Simulation summary

compound; space group; case; theory; remark; vertical photoionization energy (electron release from charge -1) [eV]
monoclinic hafnium oxide; P2_1/c, monoclinic; W-H pair (W_Hf–H_i), net spin 1 μB at charge 0 and 2 μB at charge -1; DFT-HSE06; such energies were too low in their lab check; 2.39